Simulation summary

1. monoclinic HfO2 [P21/c], interstitial Mo, charge +1, spin 1/2, about C1 symmetry, nucleus: Hf with 7 O at 2.10 to 2.26 Å, 2.85 Å from the atom with the most spin: r2SCAN on HSE06 geometries net spin on the atom (in its Voronoi cell) 0.007 electrons
2. elemental silicon (Si), (N_i + Ge_Si) complex, charge 0, spin 1/2, about Cs symmetry, nucleus: Si with 1 N at 1.76 Å, 2 Si at 2.33 Å and 1 Ge at 2.49 Å, 3.0 Å from the atom with the most spin: HSE (remark: the isotropic part lacks core polarization) principal ²⁹Si hyperfine value (smallest in size) -52.0 MHz, principal ²⁹Si hyperfine value (middle in size) -52.9 MHz, principal ²⁹Si hyperfine value (largest in size) -56.9 MHz
3. a-InGaZnO4, O atom (neighbours Zn at 2.04 Å (which has 4 O), In at 2.08 Å (5 O), Zn at 2.09 Å (4 O), In at 2.11 Å (5 O); 2.75 Å from the defect) at an O vacancy (charge 0; the missing O was bonded to 2 In and 1 Zn; nearest metals Zn at 1.7 Å, In at 1.8 Å, In at 2.2 Å, Zn at 2.7 Å and Zn at 3.1 Å): LAK on r2SCAN geometries (remark: such values missed their lab check; a learned potential made the glass) quadrupole coupling C_Q of ¹⁷O -2.16 MHz, field-gradient asymmetry η 0.41
4. NH2(ads) on NiSi(111), mixed Ni–Si termination, slab area 1.16 × 10⁻¹⁴ cm² per cell: rev-vdW-DF2 (remark: not checked against measurements) mean formation energy per adsorbate (0.9 per nm², against NH3(g) and H2(g)) -1.04 eV, mean formation energy per adsorbate (3.5 per nm², against NH3(g) and H2(g)) -1.01 eV, mean formation energy per adsorbate (5.2 per nm², against NH3(g) and H2(g)) -0.96 eV, mean formation energy per adsorbate (6.9 per nm², against NH3(g) and H2(g)) -0.76 eV, mean formation energy per adsorbate (8.6 per nm², against NH3(g) and H2(g)) -0.63 eV, mean formation energy per adsorbate (10.4 per nm², against NH3(g) and H2(g)) -0.55 eV
5. decomposition of the HCl adsorbate to Cl and H adatoms on molybdenum (321): harmonic transition-state theory on r2SCAN+rVV10//rev-vdW-DF2 (remark: the same calculation in rev-vdW-DF2 missed its lab check on barriers; no saddle, as the path falls straight to the products) log10 of the forward rate constant in s⁻¹ (200 °C) 12.8, log10 of the forward rate constant in s⁻¹ (300 °C) 12.8, log10 of the forward rate constant in s⁻¹ (400 °C) 12.7, log10 of the backward rate constant in s⁻¹ (300 °C, per site at unit coverages) -12.8, log10 of the reaction probability per collision from the gas (300 °C) 0.0
6. WCl6(ads) on bare cubic-phase TaN(100), distorted, adsorbed without dissociation, 0.65/nm²: r2SCAN+rVV10 (remark: this method missed its lab check; the thin slab distorts; the surface is metastable, as it has a lower form; at best metastable, as a reacted form is lower in r2SCAN+rVV10) adsorption energy (negative if bound) -6.14 eV
7. amorphous Al2O3 with 7.2 OH per nm², H2 adsorbed on a full inhibitor layer of HCOOH (bound by HCOOH + OH* → CHO2* + H2O; 4.5 per nm²), 1.11 nm² cell: HSE06-D3(BJ)//r2SCAN+rVV10 (remark: r2SCAN+rVV10 missed its lab check on layers' densities and losses; one patch of a glass that a learned potential made; the slab has a lower form) molecular adsorption energy (negative if bound) -0.09 eV
8. SiH2Cl2 adsorbed on the clean Si-Co-Si-terminated CoSi2(111) surface, adsorbed without dissociation, 0.91/nm²: r2SCAN+rVV10 (remark: at best metastable, as a reacted form is lower in r2SCAN+rVV10) shortest nonbonded distance from adsorbate Cl to surface Si 3.76 Å, largest change in Si-Cl bond length on adsorption 0.004 Å, largest change in Si-H bond length on adsorption 0.003 Å
9. V_O defect in amorphous In-Ga-Zn oxide, In/Ga/Zn = 5/1/6: HSE (remark: a learned potential made the glass; not checked against measurements; the RPA puts such levels lower in energy; some of its traps are shallow in r2SCAN, and may ionise in a larger cell) standard deviation over samples of the transition level (+2/0, between each charge's most stable site) 0.12 eV
10. gaseous Ni(PF3)2⁻, doublet, anion of: bis(trifluorophosphine)nickel: ωB97X-D3(BJ) zero-point energy 0.525 eV
11. hexagonal elemental ruthenium (Ru) [P63/mmc], intrinsic I_2 fault on the (0001) plane, ε_∥ = −2% (biaxial, in-plane, tension positive): r²SCAN (remark: not checked against measurements) fault energy 592 mJ/m²
12. non-crystalline TiO2 with 4.1 surface OH groups per square nanometer, reaction O-H* + MoO2Cl2 → O-MoOCl2(OH)*, 1.46 nm² of surface per supercell: HSE06-D3(BJ)//r2SCAN+rVV10 (remark: not checked against measurements; one patch of a glass that a learned potential made) reaction energy (from the separated reactants to the adsorbed products) -1.28 eV
13. α-cristobalite SiO2(101) with a surface NH2 density of 4.9 nm⁻², band of the rock of NH2 bonded to Si (4 modes per cell) at the reacting site after the step N-H* + HfCl4 → N-HfCl3* + HCl, computational cell 1.6 nm² in area: GGA-PBEsol (remark: not checked against measurements; one of several forms of this termination; the product may have lower forms; less sure, as it couples to atoms that were held) infrared intensity (per cell, field normal to the surface) 21 km/mol
14. TiB [Pnma], r2SCAN structure, axes b < c < a: LAK ballistic conductance per area (across the (001) plane) 0.557 ×10¹⁵ S/m², ballistic conductance per area (across the (100) plane) 0.505 ×10¹⁵ S/m², ballistic conductance per area (across the (010) plane) 1.02 ×10¹⁵ S/m², ballistic conductance per area (across the (110) plane) 0.936 ×10¹⁵ S/m², ballistic conductance per area (across the (101) plane) 0.531 ×10¹⁵ S/m², ballistic conductance per area (across the (011) plane) 0.891 ×10¹⁵ S/m²
15. orthorhombic Rh2 Si1(102) surface [Pnma], outer planes as cut: Si/Si2/Si/Rh at depths of 0.0/0.2/0.4/0.6 Å, axes: 5.5 × 3.9 × 7.4 Å: RPBE//rev-vdW-DF2 (remark: not checked against measurements) work function 4.46 eV
16. amorphous In-Zn oxide (In:Zn = 5:1), O atom (bonded to 4 In; 2.99 Å from the defect) at interstitial H (charge +1; as a hydroxyl; nearest metals In at 2.5 Å, In at 2.6 Å, In at 2.7 Å, In at 2.9 Å and In at 3.0 Å): HSE06 on r2SCAN geometries (remark: such values missed their lab check; a learned potential made the glass) quadrupole coupling C_Q of ¹⁷O 2.38 MHz